With one-shot HSE06 on r2SCAN+rVV10 orbitals and geometries, we obtain for an isolated slab with 5 metal-atom layers built from bulk P21/c Hf₀.₅Zr₀.₅O₂ in the (111) orientation (Hf and Zr in alternate planes, with 3 HCl taken up on each face per 49 Å² cell) (remark: not checked against measurements; sensitive to the arrangement of H; the k-mesh can miss a band edge) a χ (from bulk CBM, face with higher E_vac) of 4.38 eV and an electron affinity χ of the lower-E_vac face, referenced to the bulk conduction band minimum of 3.53 eV.
With r2SCAN+rVV10, we obtain for a free-standing (111) slab of polar orthorhombic (Pca21) ZrO₂ with 5 cation layers (polar axis c, with 4 × (O replaced by NH) on each face per 46 Å² cell) (remark: not checked against measurements; sensitive to the arrangement of H; the k-mesh can miss a band edge) an EA (bulk band edge, positive polar face) of 0.46 eV and an electron affinity of the P− face measured from the bulk EC of 1.74 eV.
With r2SCAN+rVV10, we obtain for a free-standing (001) film of 6 cation layers cut from antipolar orthorhombic (Pbca) HfO2 (indexed on a 10.0 × 5.2 × 5.0 Å cell, bare) (remark: not checked against measurements; the k-mesh can miss a band edge) a mean electron affinity χ of the two faces, referenced to the bulk conduction band minimum of 2.96 eV.